Within PBEsol, the F impurity in the coherent twin boundary (Σ3 [1-10](111) symmetric tilt) of FCC Ir (solute coverage 1.3 atoms/nm²) (remark: the same calculation in r2SCAN missed its lab check) is found to have a ΔE_seg of the lowest-energy segregation site vs. the most stable bulk Ir site (negative = favourable) of -0.30 eV.
Within r²SCAN, an O atom (bonded to 2 In and 2 Ga; 3.48 Å from the defect) at interstitial H (charge -1; as a hydroxyl; nearest metals Ga at 2.2 Å, Ga at 2.3 Å, Ga at 2.3 Å, Ga at 2.6 Å and Ga at 2.7 Å) in a-InGaO (In:Ga = 1:5) (remark: not checked against measurements; a learned potential made the glass; metals trap two of the electrons, and in HSE06 such forms are almost never as stable as charge +1; includes a lasting rearrangement of the glass; without the cell's charged background, about 0.2 eV higher per unit of positive charge; with the core hole its sign may differ) is found to have an initial-state chemical shift of the O 1s binding energy from its mean in the defect-free film of 0.33 eV and a ΔEB(O 1s, initial state) with respect to the same site in the defect-free cell of 0.52 eV.
A pair made of a substitutional germanium atom and hydrogen at an interstitial site (Ge_C–H_i) in cubic diamond (C) (spin state with total moment 1 μB for defect charge 0 and 0 μB for defect charge -1, metastable form of the defect at charge 0) was studied in r²SCAN (remark: the pair isn't bound at some charges), where its ΔQ in the one-dimensional configuration coordinate diagram (0/-1) equals 0.42 amu^½ Å and its maximum atomic displacement between charge states 0 and -1 equals 0.04 angstrom.
Within PBEsol on HSE06 geometries, a pair made of substitutional calcium on the yttrium site and substitutional zirconium on the yttrium site (Ca_Y–Zr_Y) in cubic Y2O3 (Ia-3) (charge +1, spin 1/2, on the Y site with 6 O at a mean 2.28 Å and the Y site with 6 O at a mean 2.28 Å, about C1 symmetry, nucleus: Zr with 6 O at 2.07 to 2.22 Å, part of the defect, 5.59 Å from the atom with the most spin) is found to have a quadrupolar coupling constant of ⁹¹Zr of 25.5 MHz and a N↑ − N↓ in the atom's Voronoi cell of 0.000 electrons.
Within r2SCAN+rVV10 on rev-vdW-DF2 geometries, an ordered monolayer of the sulfonic acid C8H18O3S (R-SO3H → RSO3* + ½ H2, R = octyl) on clean Ag(111) single-crystal surface (surface density 3.97 molecules per nm², 2 in each cell) (remark: not checked against measurements) is found to have an energy of reaction per attached molecule starting from the unfunctionalised substrate and the gas (negative if downhill) of -1.69 eV and a substrate work function before coating of 4.55 eV.
A pair made of a carbon antisite on the silicon site and substitutional chlorine on the carbon site (C_Si–Cl_C) in 4H-SiC (hexagonal (h) C site and quasicubic (k) Si site, spin moment 1 μB (q = +2) and 0 μB (q = +1), metastable at q = +2) was studied in DD-r2SCAN, where its (+/2+) CTL above the VBM equals 2.20 eV and its (+/2+) CTL below the CBM equals 1.31 eV.
A Ga atom (bonded to 4 O at 1.80 to 1.89 Å) in a-InGaO (In:Ga = 3:1) (non-defective cell, melt-quench realization 5) was studied in HSE06 on r2SCAN geometries (remark: such values missed their lab check; a learned potential made the glass), where its ⁷¹Ga quadrupolar coupling constant C_Q equals 22.2 MHz.
A pair made of substitutional nitrogen on the oxygen site and substitutional yttrium on the hafnium site (N_O–Y_Hf) in HfZrO4 (Pc) (spin-1/2 center of approximate C1 symmetry in the +3 charge state, on the O site bonded to 2 Hf and 1 Zr (mean bond length 2.11 Å), polar o-phase, Hf and Zr ordered on alternate (001) planes) was studied in r2SCAN on HSE06 geometries, where its total spin population on the Hf atoms equals 0.01 electrons, its total spin population on the N atoms equals 0.52 electrons, its total spin population on the O atoms equals 0.43 electrons, its total spin population on the Y atoms equals 0.02 electrons and its total spin population on the Zr atoms equals 0.02 electrons.
Within rev-vdW-DF2, the band of the skeletal bend at CH bonded to two C and two Mo (2 modes per cell) at the reacting site after the step RuCp2 → Ru(C5H5)* + C5H5* on uncovered (110) face of molybdenum (cell area 1.1 nm²) (remark: such values missed their lab check in r2SCAN+rVV10; the product may have lower forms) is found to have an ω_harm (intensity-weighted mean) of 553 cm-1.
Within r2SCAN+rVV10 with HSE06 band edges, tantalum at an interstitial site (Ta_i) in rhombohedral Bi2Se3 (remark: a lower state may be missing; a further charge may be stable; this method missed its lab check) is found to have a highest stable charge state of 5 e and a minimum stable charge state of 2 e.
A Zn atom (bonded to 4 O at 1.94 to 2.02 Å) in amorphous multicomponent oxide with In, Ga and Zn cations in a mole ratio of 1:1:4 (non-defective cell, melt-quench realization 5) was studied in HSE06 on r2SCAN geometries (remark: such values missed their lab check; a learned potential made the glass), where its ⁶⁷Zn quadrupolar coupling constant C_Q equals -10.6 MHz.
An O atom (bonded to 1 In and 3 Zn; 3.00 Å from the defect) at interstitial H (charge -1; as H on metal; nearest metals Zn at 1.6 Å, Zn at 1.7 Å, Zn at 2.8 Å, Zn at 3.1 Å and Zn at 3.2 Å) in a-InZnO (In:Zn = 1:3) was studied in LAK on r2SCAN geometries (remark: such values missed their lab check; a learned potential made the glass; usually not the lowest form at this charge; includes a lasting rearrangement of the glass), where its ¹⁷O C_Q equals 1.10 MHz.
Within LAK ΔSCF on r2SCAN geometries, an O atom (neighbours Ga at 1.86 Å (which has 4 O), Zn at 2.07 Å (4 O), Zn at 2.19 Å (4 O), In at 2.20 Å (5 O); 2.89 Å from the defect) at an O vacancy (charge 0; the missing O was bonded to 1 In, 1 Ga and 2 Zn; nearest metals Zn at 1.8 Å, In at 1.9 Å, Zn at 1.9 Å, Ga at 2.5 Å and Zn at 3.4 Å) in amorphous multicomponent oxide with In, Ga and Zn cations in a mole ratio of 1:1:2 (remark: not checked against measurements; a learned potential made the glass) is found to have an O 1s BE shift vs. mean O BE of the defect-free film of 0.81 eV.
Within PBEsol on r2SCAN geometries, La on Al's site (2.4 Å into the amorphous Al2O3 from the electrode's outer plane; nearest its centre are La at 0.0 Å, O at 2.2 Å and O at 2.3 Å) in a stack of Mo(110)/amorphous Al2O3/Mo(110) with an excess of 6.2 O atoms nm⁻² (remark: atoms' shifts narrowly missed their lab check; one small model of the interface; the stack has a lower, rebuilt form) is found to have a mean defect-induced chemical shift of the aluminum 2p binding energy (initial state, 2 atoms at 3.1 Å from the defect centre) of -0.29 eV, a defect-induced initial-state O 1s CLS of a single atom at 3.2 Å from the centre of the defect of 0.09 eV, a defect-induced initial-state Mo 3d CLS of a single atom at 3.3 Å from the centre of the defect of -0.12 eV, a mean defect-induced chemical shift of the aluminum 2p binding energy (initial state, 2 atoms at 3.4 Å from the defect centre) of 0.01 eV, an initial-state ΔBE(Mo 3d) due to the defect (single atom, lower ΔBE of 2 site types 3.4 Å from defect center) of -0.15 eV and a change in Mo 3d binding energy on introducing the defect (initial-state model, single atom, higher in value of 2 kinds of site 3.4 Å from the defect centre) of 0.08 eV.
Within LC-ωPBE-D3(BJ)/SMD//B3LYP-D4, the wet hydrolysis step breaking the Si–C bond of SiF3–C6H5, a low-k film cluster model with or without prior plasma exposure (in pure water, 3 extra waters treated explicitly, associative pathway other than the most favorable one found) (remark: this method missed its lab check) is found to have a Δ‡G at 25 °C (greatest increase from the reactants or any preceding local minimum) of 121.1 kJ mol⁻¹.
the hydrolysis of the Ge–O bond of GeH3-OH in aqueous solution (extra explicit H2O: 3, medium: pure water, mechanism: associative) was studied in PBE0-D3(BJ)/SMD//B3LYP-D4 (remark: this method missed its lab check), where its Δ‡G at 25 °C (greatest increase from the reactants or any preceding local minimum) equals 91.6 kJ mol⁻¹ and its log10 of the reaction rate per bond in 1/s from the Eyring equation for pure water at 25 °C equals -3.3.